{"formula": "interstitial C near the interface of nitrided SiO2 on the polar faces of 4H-SiC", "case": "0.6 Å into the amorphous SiO2 from interface 2, the C face, (000-1), of 4H-SiC against nitrided SiO2, bonded to 1 C + 1 O at charge +2, bonded to 1 C + 1 O + 1 Si at charge -2", "xc": "DFT-r2SCAN", "remark": "one site in one model; shallow levels aren't counted; includes a wider rearrangement of the stack", "stable charge state across the 4H-SiC band gap [e]": 0.00}
{"formula": "RuCl2(CO)3/Al-terminated RuAl(100) with an Ru precoverage of 22.3 nm⁻²", "case": "1.07 nm² of surface per periodic cell", "xc": "rev-vdW-DF2", "remark": "the layer rearranges into a lower form than its reference; an adsorbed state may be short-lived; it may split as it lands; the layer has a lower arrangement that the search missed; the layer is metastable", "shortest bond from adsorbate Ru to surface Ru [Å]": 2.83, "nearest-neighbour C_ads–Ru_surf distance [Å]": 1.99, "nearest-neighbour O_ads–Ru_surf distance [Å]": 2.16, "nearest-neighbour Cl_ads–Ru_surf distance [Å]": 2.29, "max. Ru-C bond length (adsorbate) [Å]": 1.95, "max. C-O bond length (adsorbate) [Å]": 1.25}
{"formula": "A-type lanthanum oxide", "case": "O_i–Si_La complex, charge 0, spin 1/2, about C1 symmetry, nucleus: La with 8 O at 2.40 to 2.80 Å, 2.79 Å from the atom with the most spin, mean of 2 alike", "xc": "DFT-HSE06", "remark": "this charge is never the stable one; the isotropic part lacks core polarization", "eigenvalue of the ¹³⁹La hyperfine interaction tensor with the smallest absolute value [MHz]": -17.3, "intermediate-magnitude principal value of the HFC tensor A(¹³⁹La) [MHz]": -17.8, "eigenvalue of the ¹³⁹La hyperfine interaction tensor with the largest absolute value [MHz]": -21.9}
{"formula": "wurtzite AlN", "sg": "P63mc", "case": "B on Al's site next to interstitial N, charge +3, Cs symmetry, local vibrational mode: the highest of 5, shared by the defect's N and B", "xc": "DFT-r2SCAN", "remark": "the structure may be metastable in r2SCAN", "harmonic wavenumber shift Δν for ¹⁵N-for-¹⁴N substitution at the defect's nitrogen atom [cm^-1]": -28.0, "harmonic vibrational frequency shift on substituting ¹⁰B for the defect's ¹¹B [cm^-1]": 9.6, "¹⁴N → ¹⁵N isotope shift of the harmonic frequency for an N atom 1.30 Å from the defect N atom [cm^-1]": -9.8}
{"formula": "the reaction Cu(P(CH3)3)(acac)* → Cu(P(CH3)3)* + acac* on Al-terminated θ-CuAl2(001) precovered with 2.7 CH3CH(CH2)CH3 per nm²", "case": "1.83 nm² cell, acac: acetylacetonate", "xc": "harmonic transition-state theory on rev-vdW-DF2", "remark": "this method missed its lab check on clean surfaces' barriers; the surface itself rearranges; a bond is so stretched that an adsorbate may be little more than its pieces; the layer rearranges into a higher form than its reference, and a lower one may exist; an adsorbed state may be short-lived; it may split as it lands; the search may have missed a lower arrangement of the layer; no saddle, as the path falls straight to the products; may be too fast, as any rise to the separated fragments isn't counted", "log10 of the forward rate constant in s⁻¹ at 200 °C": 12.4, "log10 of the forward rate constant in s⁻¹ at 300 °C": 12.4, "log10 of the forward rate constant in s⁻¹ at 400 °C": 12.4}
{"formula": "Si-Ge bond oxidation in an aqueous medium with HO2⁻ as the oxidant (SiGe represented by a Si(GeH3)(OH)2-GeH3 cluster)", "case": "multistep oxidation in 1 M etchant with 2 extra explicit solvent waters", "xc": "LC-ωPBE-D3(BJ)/SMD//B3LYP-D4", "remark": "this method missed its lab check; the change with temperature is unreliable; rough, as its top isn't a saddle; ωB97M-V's barriers for Ge and SiGe are far above those from measured etch rates", "log10 of the pseudo-first-order Eyring rate constant per bond in s⁻¹ at 80 °C and 1 mol/L etchant": 5.2}
{"formula": "β-gallium oxide", "case": "Si_Ga–C_O complex, charge 0, spin 1/2, on the Ga site with 4 O at a mean 1.84 Å and the O site with 3 Ga at a mean 1.87 Å, about C1 symmetry, nucleus: O with 1 Si at 1.67 Å and 2 Ga at 2.01 to 2.06 Å, 2.8 Å from the atom with the most spin", "xc": "DFT-HSE06", "¹⁷O principal hyperfine coupling constant (smallest in magnitude) [MHz]": -5.42, "intermediate-magnitude principal value of the ¹⁷O hyperfine tensor [MHz]": -5.57, "¹⁷O HFC principal value Aii (greatest in magnitude) [MHz]": -17.2, "core spin-polarisation contribution to A_iso(¹⁷O) [MHz]": 2.88}
{"formula": "magnesium and germanium co-doped GaN, rocksalt phase, at 8.33% and 8.33% of the cation sites, respectively", "case": "no applied stress, one SQS realization with cell contents Ga40Mg4Ge4N48", "xc": "HSE06 on r2SCAN+rVV10 geometries", "remark": "not checked against measurements", "valence-band maximum relative to that of the wurtzite phase, aligned at the anions [eV]": -0.04, "LUMO level relative to the wurtzite phase's LUMO, aligned at the anions [eV]": -0.87}
{"formula": "substitutional Au on the Ta site in amorphous Ta4N", "case": "unweighted average over sites", "xc": "DFT-r2SCAN", "remark": "not checked against measurements; a learned potential made the glass; sites were chosen for an easy hop of the host's atom", "Em into a neighbouring V_Ta [eV]": 0.90}
{"formula": "bare GaN(10-10)", "case": "reacted SiCl4 (split into Cl3Si (on Ga and N) and Cl (on Ga)), coverage 1.01 per nm²", "xc": "r2SCAN on r2SCAN+rVV10 geometries", "remark": "other products may be lower", "change in the vacuum energy level from the adsorbate-free to the adsorbate-covered surface [eV]": 0.36}
{"formula": "bare WC(0001), ending in W", "case": "ordered monolayer of the thiol C18H38S (R-SH → RS* + ½ H2, R = octadecyl)", "xc": "rev-vdW-DF2", "remark": "not checked against measurements; a small difference, which magnifies errors", "ΔE_rxn per additional molecule for a coverage change from 3.90 to 4.55 nm⁻² (exothermic if negative) [eV]": -3.5, "ΔE_rxn per additional molecule for a coverage change from 4.55 to 5.47 nm⁻² (exothermic if negative) [eV]": -1.9}
{"formula": "bixbyite yttrium oxide", "case": "V_Y–N_O complex, charge -1, spin 1/2, on the Y site with 6 O at a mean 2.28 Å, about C1 symmetry, nucleus: Y with 6 O at 2.22 to 2.37 Å, 3.31 Å from the atom with the most spin", "xc": "PBEsol on HSE06 geometries", "remark": "this charge is never the stable one", "spin-up minus spin-down electron count in the atom's Voronoi cell [electrons]": 0.006}
{"formula": "near-interface Si dangling bond with three N back-bonds at Si3N4 on both polar faces of Al0.25Ga0.75N", "case": "1.0 Å into the amorphous Si3N4 from interface 2, the N face, (000-1), of Al0.25Ga0.75N against Si3N4, total charge 0, reaction: Si-H + HCl → Si-Cl + H2", "xc": "r2SCAN+rVV10", "remark": "one path at one site in one model; not checked against measurements", "reactant-state energy measured from the neutral passivated site and a gas-phase HCl molecule at infinite separation [eV]": 1.05, "transition-state energy ETS referenced to the isolated neutral passivated dangling bond and HCl(g) [eV]": 1.67, "energy of the final state with respect to the neutral passivated site alone and a free HCl molecule [eV]": 0.98, "energy of the separated products relative to the separated reactants [eV]": -0.20}
{"formula": "gaseous AlMeBr", "case": "name: bromo(methyl)aluminium", "xc": "binary-encounter-Bethe (BEB) theory on G0W0 levels//ωB97X-D3(BJ)", "remark": "not checked against measurements", "total ionisation cross section σ_ion for 70 eV electrons [Å²]": 11.1, "total ionisation cross section σ_ion for 100 eV electrons [Å²]": 10.3, "total ionisation cross section σ_ion for 200 eV electrons [Å²]": 7.57, "total ionisation cross section σ_ion for 500 eV electrons [Å²]": 4.20, "total ionisation cross section σ_ion for 1000 eV electrons [Å²]": 2.49}
{"formula": "clean ZrN(100) surface", "case": "ordered monolayer of the amine C8H19N (R-NH2 → RNH2*, R = octyl), 1-molecule cell, 4.77 molecules/nm²", "xc": "BEEF-vdW on rev-vdW-DF2 geometries", "remark": "this kind of calculation missed its lab check; such changes were mostly too negative; its size may be too small, as electrons can leak through the layer", "work function change upon coating [eV]": -0.70}
{"formula": "CH2CHCHC* dissociation to CHCHCHC* + H* at the (100) surface of rhodium", "xc": "optB88-vdW//rev-vdW-DF2", "remark": "not checked against measurements", "reaction energy at infinite separation of the adsorbed species [eV]": -0.12}